Simulation summary

tetragonal Pt9MnTa2 [P4/mmm]; r2SCAN; 11 component of the elastic stiffness tensor in Voigt notation 377 GPa; 12 component of the elastic stiffness tensor in Voigt notation 195 GPa; 13 component of the elastic stiffness tensor in Voigt notation 196 GPa; 33 component of the elastic stiffness tensor in Voigt notation 359 GPa; 44 component of the elastic stiffness tensor in Voigt notation 133 GPa; 66 component of the elastic stiffness tensor in Voigt notation 135 GPa
triclinic SmKHP3O10 [P-1]; r2SCAN; 24 component of the elastic stiffness tensor in Voigt notation 11.2 GPa; 25 component of the elastic stiffness tensor in Voigt notation 3.4 GPa; 26 component of the elastic stiffness tensor in Voigt notation 0.2 GPa; 34 component of the elastic stiffness tensor in Voigt notation 12.2 GPa; 35 component of the elastic stiffness tensor in Voigt notation 2.9 GPa; 36 component of the elastic stiffness tensor in Voigt notation 5.8 GPa
triclinic C26H32N2O8 [P-1]; r2SCAN+rVV10; 24 component of the elastic stiffness tensor in Voigt notation -0.5 GPa; 25 component of the elastic stiffness tensor in Voigt notation 0.9 GPa; 26 component of the elastic stiffness tensor in Voigt notation -2.0 GPa; 34 component of the elastic stiffness tensor in Voigt notation 3.8 GPa; 35 component of the elastic stiffness tensor in Voigt notation 0.9 GPa; 36 component of the elastic stiffness tensor in Voigt notation 2.7 GPa
monoclinic Nb2Ta4C5 [C2/m]; r2SCAN; 46 component of the elastic stiffness tensor in Voigt notation 31.6 GPa
scheelite-type silver(I) perrhenate; r2SCAN; 11 component of the elastic stiffness tensor in Voigt notation 67.3 GPa; 12 component of the elastic stiffness tensor in Voigt notation 31.8 GPa; 13 component of the elastic stiffness tensor in Voigt notation 42.9 GPa; 33 component of the elastic stiffness tensor in Voigt notation 68.3 GPa; 44 component of the elastic stiffness tensor in Voigt notation 12.2 GPa; 66 component of the elastic stiffness tensor in Voigt notation 12.8 GPa
alpha-ZrBa2F8; r2SCAN; 11 component of the elastic stiffness tensor in Voigt notation 66.2 GPa; 12 component of the elastic stiffness tensor in Voigt notation 29.6 GPa; 13 component of the elastic stiffness tensor in Voigt notation 36.2 GPa; 22 component of the elastic stiffness tensor in Voigt notation 96.4 GPa; 23 component of the elastic stiffness tensor in Voigt notation 55.1 GPa; 33 component of the elastic stiffness tensor in Voigt notation 132 GPa
Ti4CN3 [P2/c]; r2SCAN; 11 component of the elastic stiffness tensor in Voigt notation 555 GPa; 12 component of the elastic stiffness tensor in Voigt notation 146 GPa; 13 component of the elastic stiffness tensor in Voigt notation 150 GPa; 22 component of the elastic stiffness tensor in Voigt notation 562 GPa; 23 component of the elastic stiffness tensor in Voigt notation 158 GPa; 33 component of the elastic stiffness tensor in Voigt notation 549 GPa
rhombohedral SbI3 [R-3]; r2SCAN+rVV10; 11 component of the elastic stiffness tensor in Voigt notation 28.3 GPa; 12 component of the elastic stiffness tensor in Voigt notation 8.4 GPa; 13 component of the elastic stiffness tensor in Voigt notation 6.3 GPa; 33 component of the elastic stiffness tensor in Voigt notation 20.8 GPa; 44 component of the elastic stiffness tensor in Voigt notation 6.2 GPa; 14 component of the elastic stiffness tensor in Voigt notation -0.2 GPa